Calculated properties

Calculations on perovskite LaAlO3 ((110) film at +2% biaxial strain, space group C2/c, pseudocubic axes a ≤ b) with LDA (remark: the same calculation in r2SCAN+rVV10 missed its lab check; r2SCAN+rVV10 missed a lab check of how strain shifts anatase's soft mode) yield a polar soft-mode frequency ωSM along a of 162 cm-1, a soft TO mode frequency for E ∥ b of 162 cm-1, a soft-mode frequency along the c axis of 162 cm-1, a soft-mode fraction of the ionic dielectric tensor component ε_ion,aa of 0.15, a fractional soft-mode contribution to ε_ion along b of 0.15 and a ratio of the soft-mode dielectric strength to the ionic permittivity along c of 0.60.
With HSE06 on r²SCAN geometries, we obtain for a Ga atom (bonded to 4 O; 3.40 Å from the defect) at an O vacancy holding one H (charge -1; as H on metal; the missing O was bonded to 1 In, 1 Ga and 1 Zn; nearest metals Ga at 1.7 Å, Zn at 1.9 Å, Zn at 2.9 Å, In at 3.2 Å and In at 3.6 Å) in amorphous InGaZnO4 of low density (5.24 g/cm³) (remark: such values missed their lab check; a learned potential made the glass; it may ionize in a larger cell; metals trap two of the electrons, and in HSE06 such forms are almost never as stable as charge +1) a ⁷¹Ga quadrupolar coupling constant C_Q of 12.7 MHz.
With r2SCAN, we obtain for Al at the Σ13 (510)[001] symmetric tilt grain boundary in fcc Cu (substituting for Cu 2.2 Å from the boundary plane, one solute atom per 0.98 nm²) (remark: this method missed its lab check) a solute segregation energy, referenced to a substitutional site in bulk Cu (negative values favour segregation) of -0.01 eV.
Calculations on the gas-phase dissociation Si(NMe2)(OEt)⁺ → Si(NMe2)⁺ + OEt with ωB97M-V//ωB97X-D3(BJ) (remark: not checked against measurements; a structure keeps a stray imaginary mode) yield a fragmentation energy at 0 K of 2.80 eV.
With RPBE on rescaled rev-vdW-DF2 geometries, we obtain for substitutional I at a site 4.3 Å below the Rh(111) surface (remark: the same calculation in rev-vdW-DF2 missed its lab check on pure metals) a ΔE for host + HI(g) → host with I replacing one Rh + ½ H2(g) + Rh(s) of 2.81 eV.
Calculations on the fragmentation of Ru(0001)-bound BN(C(CH3)(NCH3))(CH3) into adsorbed atomic boron and adsorbed N,N'-dimethylacetamidinate (Me-amd) (Me-amd: N,N'-dimethylacetamidinate) with r²SCAN+rVV10//rev-vdW-DF2 (remark: not checked against measurements) yield a ΔE_rxn (species adsorbed separately) of 0.51 eV.
Calculations on Pd substitutional at the Pt site of freestanding single-layer 1T-PtSe2 with rev-vdW-DF2 (remark: a lower bound, as the guest's own compounds aren't counted; not checked against measurements) yield a ΔEf, neutral charge state, Pt-rich, Pd supplied by fcc Pd of 0.39 eV and a ΔEf, neutral charge state, Se-rich, Pd supplied by fcc Pd of -0.49 eV.
Calculations on an unsupported (-111) nanosheet comprising 5 cationic layers of m-HfO2 (P21/c) (with 2 × (O replaced by NH) on each face per 44 Å² cell) with one-shot HSE06 on r²SCAN+rVV10 orbitals and geometries (remark: not checked against measurements; sensitive to the arrangement of H; the k-mesh can miss a band edge) yield a mean IE of the two faces of 6.22 eV, a mean electron affinity of the two faces of 1.10 eV and a calculated band-gap energy (counting any surface states) of 5.1 eV.
Calculations on an isolated Cu⁰–Zr⁰ atom pair (lowest electronic state found) with scalar-relativistic r²SCAN yield a splitting between the two lowest-energy electron configurations found (R = 0.7 Å) of 0.41 eV, a splitting between the two lowest-energy electron configurations found (R = 0.8 Å) of 0.43 eV, a splitting between the two lowest-energy electron configurations found (R = 0.9 Å) of 0.41 eV, a splitting between the two lowest-energy electron configurations found (R = 1 Å) of 0.24 eV, a splitting between the two lowest-energy electron configurations found (R = 1.1 Å) of 0.36 eV and a splitting between the two lowest-energy electron configurations found (R = 1.2 Å) of 0.33 eV.
With r²SCAN ΔSCF on r²SCAN+rVV10 geometries, we obtain for a C atom (in C7H11HfN; bonded to 3 H and N; one of 2 alike) of the adsorbed product of the step O-Hf(C5H5)(NMe2)2* + H → O-Hf(C5H5)(NMe2)* + HNMe2 (earlier: HfCp(NMe2)3 binds at O-H and loses NMe2 as HNMe2) on α-cristobalite SiO2(101) surface with 4.9 single silanol groups per nm² (coverage 0.61 per nm²) (remark: not checked against measurements; the product may have lower forms) a C 1s BE shift with respect to C attached to 3 H and one N in the free CpHf(NMe2)3 molecule of -0.33 eV, an initial-state contribution to ΔEB(C 1s), referenced to the C site with one N and 3 H neighbors in Hf(C5H5)(NMe2)3(g) of 0.23 eV and a C 1s final-state shift with respect to C bonded to 3 H and N in the free HfCp(NMe2)3 molecule of -0.56 eV.
Calculations on an isolated Mn⁰–Zr⁰ atom pair (lowest electronic state found, classical scattering by the repulsive part of the potential, by centre-of-mass energy) with scalar-relativistic PBE0 (remark: not checked against measurements) yield a momentum-transfer cross section at 100 eV of 3.53 Å², a momentum-transfer cross section at 300 eV of 2.32 Å², a momentum-transfer cross section at 1000 eV of 1.33 Å² and a momentum-transfer cross section at 3000 eV of 0.685 Å².
Calculations on a surface W atom (bonded to 10 W, and to Cl of the adsorbate; level with the adsorbate-free surface's top heavy atom; one of 4 alike) beside reacted AlCl3 (split into AlCl (on W) and 2 × Cl (on W)) on clean W(110) surface (coverage 0.88 per nm²) with r²SCAN on r²SCAN+rVV10 geometries (remark: other products may be lower) yield an atoms-in-molecules (AIM) charge on W in the ground state of 0.14 e, a q_Bader(W) with the core hole (hole charge included) of -0.43 e and a max–min spread in initial-state W 4f7/2 chemical shifts among like atoms of 0.10 eV.
Calculations on hexagonal lithium monoboride (LiB) (P63/mmc, hexagonal) (r2SCAN structure) with LAK (remark: the lattice has imaginary phonons at 295 K in one or more functionals) yield a specific Sharvin conductance, (0001) plane of 0.762 ×10¹⁵ S/m², a specific Sharvin conductance, (10-10) plane of 0.197 ×10¹⁵ S/m², a specific Sharvin conductance, (11-20) plane of 0.201 ×10¹⁵ S/m² and a specific Sharvin conductance, (10-11) plane of 0.575 ×10¹⁵ S/m².
With transition-state theory on rev-vdW-DF2//r²SCAN+rVV10, we obtain for the reaction Hf(NMe2)4 → C8H23HfN4* + H* (by C-H scission; Hf(NMe2)4 = tetrakis(dimethylamido)hafnium) at a full inhibitor layer of butylphosphonic acid (bound by BuPO3H2 → PC4H10O3* + H*; 3.8 per nm²), less one molecule per cell, on bare C54-TiSi2(001) (1.57 nm² cell, gas at 10 Pa) (remark: not checked against measurements; assumes that the H is carried off; the slab has a lower form; with estimated vibrations) a log10 of the net rate per site in s⁻¹ at 150 °C, ignoring competing reactions of -12.9, a log10 of the net rate per site in s⁻¹ at 250 °C, ignoring competing reactions of -11.8 and a log10 of the net rate per site in s⁻¹ at 350 °C, ignoring competing reactions of -11.0.
With LAK on r²SCAN geometries, we obtain for a Ga atom (neighbours O at 1.80, 1.82, 1.88 and 2.00 Å; nearest metal Ga at 2.68 Å; 2.4 Å from the defect) at an O vacancy (charge +1; the missing O was bonded to 3 Ga; nearest metals Ga at 1.7 Å, Ga at 2.4 Å, Zn at 3.3 Å, Zn at 3.4 Å and Ga at 3.5 Å) in non-crystalline Ga-Zn oxide of metal composition Ga:Zn = 2:1 (remark: not checked against measurements; a learned potential made the glass; the isotropic part lacks core polarization; this form is never the stable one in HSE06) an isotropic hyperfine coupling a_iso of gallium-69 of 31.9 MHz, a principal ⁶⁹Ga hyperfine coupling constant of smallest magnitude of 19.1 MHz, a gallium-69 principal hyperfine parameter A of intermediate magnitude of 22.2 MHz and a ⁶⁹Ga hyperfine tensor eigenvalue of greatest magnitude of 54.5 MHz.
Calculations on the aqueous equilibrium [ZrF(OH)(H2O)6]²⁺ ⇌ [ZrF(OH)2(H2O)4]⁺ + H2O + H⁺ with ωB97M-V/SMD//B3LYP-D4 with 12 explicit outer waters plus a DLPNO-CCSD(T) correction found without them (remark: the same calculation in ωB97M-V/SMD missed its lab check; the method's mean absolute error on like measurements is 1.9 log units) yield an acid dissociation constant (pKa) at 25 °C of 4.0.
Calculations on the reaction butanal → butanal* (bound by its C and its O) on hydroxylated monoclinic ZrO2(-111) with 4.5 bridging OH nm⁻² (1.33 nm² cell) with r²SCAN+rVV10 (remark: not checked against measurements) yield a reaction energy from the separated reactants to the adsorbed products of -1.19 eV.
With r²SCAN+rVV10, we obtain for Cl adsorbed on clean RuAl(110), coverage 1.0 nm⁻² (1.00 nm² cell) (remark: r2SCAN+rVV10's magnetism here may be an artefact) a pre-modification mean Bader charge of surface Al that becomes bonded to 1 added Cl of 1.72 e, a mean atoms-in-molecules (AIM) Bader charge after the modification for surface Al having 1 added Cl in its coordination shell of 1.98 e, a starting mean length of the surviving Al–Ru back bonds at surface Al to which 1 added Cl will be bonded of 2.574 Å and a mean bond distance from surface Al carrying 1 added Cl to its back-bonded Ru neighbours, intact bonds, after modification of 2.590 Å.
Calculations on gaseous TiCl2(NH2)⁻ (triplet, anion of: amidodichlorotitanium) with B2GP-PLYP-D3(BJ)//ωB97X-D3(BJ) (remark: the singlet is spin-contaminated, so the true gap may differ much) yield an E(singlet) − E(triplet) of 0.24 eV.
Calculations on the surface reaction cyclo[C(CH2CH3)(SiCl)CHCHCHCH](ads) → EtCp(ads) + SiCl(ads) on Ru/Si-terminated RuSi(110) (CsCl structure) with rev-vdW-DF2 (remark: this method missed its lab check) yield an activation barrier relative to the adsorbed reactant of 0.69 eV.
With r2SCAN, we obtain for an O atom (bonded to 3 In and 1 Zn; 2.69 Å from the defect) at an O vacancy holding one H (charge -1; as H on metal; the missing O was bonded to 1 In, 1 Ga and 1 Zn; nearest metals Ga at 1.9 Å, Zn at 1.9 Å, In at 2.2 Å, In at 3.5 Å and Ga at 3.5 Å) in amorphous In-Ga-Zn oxide (In:Ga:Zn = 2:1:2) (remark: not checked against measurements; a learned potential made the glass; it may ionize in a larger cell; metals trap two of the electrons, and in HSE06 such forms are almost never as stable as charge +1; without the cell's charged background, about 0.2 eV higher per unit of positive charge; with the core hole its sign may differ) an initial-state O 1s binding energy relative to the average for oxygen in the defect-free film of 0.07 eV and an O 1s binding energy shift in the initial-state approximation, relative to the same atom without the defect of 0.01 eV.
With HSE06 on r²SCAN geometries, we obtain for an In atom (neighbours O at 2.10, 2.14, 2.15 and 2.29 Å; H at 1.85 Å; nearest metal Ga at 3.08 Å; 1.85 Å from the defect) at an O vacancy holding one H (charge +1; as H on metal; the missing O was bonded to 2 In and 2 Ga; nearest metals Ga at 1.8 Å, Ga at 2.2 Å, In at 2.3 Å, In at 2.7 Å and Ga at 3.5 Å) in amorphous In-Ga oxide (In:Ga = 1:2) (remark: such values missed their lab check, which had only other elements; a learned potential made the glass; includes a lasting rearrangement of the glass) a ¹¹⁵In quadrupolar coupling constant C_Q of 125 MHz and an EFG asymmetry parameter η of 0.33.
Calculations on NH3 adsorbed on hydroxylated β-Ga2O3(010), with 5.8 terminal OH and 5.8 bridging OH per nm² (coverage 0.73 per nm², intact) with r²SCAN+rVV10 yield an E_def,surf of 0.48 eV, an adsorbate deformation energy of 0.01 eV, an adsorbate-surface interaction energy relative to the deformed fragments of -1.69 eV, a change in nonlocal dispersion energy on adsorption of -0.18 eV, a ΔZPE of adsorption of 0.14 eV and a largest harmonic wavenumber of the adsorbed species of 3570 cm-1.
With RPBE ΔSCF on r²SCAN+rVV10 geometries, we obtain for a C atom (in C8H13Pt; bonded to H and 2 C, and to 3 Mo of the surface; one of 2 alike) of the adsorbed product of the step Pt(MeCp)Me3 → Pt(MeCp)Me2* + Me* on clean Mo(110) surface (coverage 0.89 per nm²) (remark: not checked against measurements; the product may have lower forms) a core-level C 1s binding-energy shift (relative to C bonded to H, 2 C and Pt in gaseous Pt(MeCp)Me3, 1.43, 1.43 and 2.33 Å from its heavy neighbours, after adding the adsorbate-free surface's work function) of -1.10 eV.
Calculations on wurtzite ZnO with 8.33% Na and 8.33% Al on the cation sublattice (stress-free, one quasi-random Zn40Na4Al4O48 cell) with PBEsol (remark: not checked against measurements) yield a longitudinal wave velocity along the c axis at constant electric displacement of 6.17 km s⁻¹.
Calculations on gaseous AlH3 (name: aluminium trihydride) with PBE0-D3(BJ)//ωB97X-D3(BJ) (remark: not checked against measurements) yield a VEA of 0.31 eV, an adiabatic electron affinity EA_ad of 0.49 eV and an anion VDE of 1.03 eV.
With r²SCAN+rVV10//rev-vdW-DF2, we obtain for PtF6(ad) + H(ad) → PtF5(ad) + HF(ad) on PtSi(011) (Si termination, b < a < c) (remark: this method puts whole depositions too far uphill) a ΔE_rxn (species adsorbed separately) of -0.04 eV.
Calculations on the exchange reaction TiI4(g) + Al(CH3)3(g) → Ti(CH3)I3(g) + Al(CH3)2I(g) with r²SCAN-D4//ωB97X-D3(BJ) (remark: not checked against measurements) yield an enthalpy change of the reaction at 298 K of 0.7 kJ mol⁻¹.
With BEEF-vdW on rev-vdW-DF2 geometries, we obtain for an ordered monolayer of the thiol C12H23F3S (R-SH → RS* + H*, R = 12,12,12-trifluorododecyl, H* on a surface anion) on bare monoclinic WO3(001) (3.69 molecules per nm², 2 per cell) (remark: this kind of calculation missed its lab check; such changes were mostly too negative; protons moved, so the layer isn't quite the equation's product) a change in work function after coating, taken as the vacuum-level step with band bending neglected of 0.17 eV.
With B2GP-PLYP-D3(BJ)//ωB97X-D3(BJ), we obtain for the splitting of SrH(g) into atomic strontium and atomic hydrogen (remark: not checked against measurements) a bond dissociation energy at 0 K of 1.59 eV.
With CCSD(T)//ωB97X-D3(BJ), we obtain for the gas-phase dissociative electron attachment e⁻ + SiMe(SH) → SiMe + SH⁻ (remark: not checked against measurements) a thermochemical threshold at 0 K of 1.52 eV.
With r²SCAN+rVV10, we obtain for a single Co adatom on Ta(110) with Al in a quarter of its top layer (remark: the added element's arrangement is assumed) an energy change upon incorporation by exchange with a surface atom of -0.297 eV.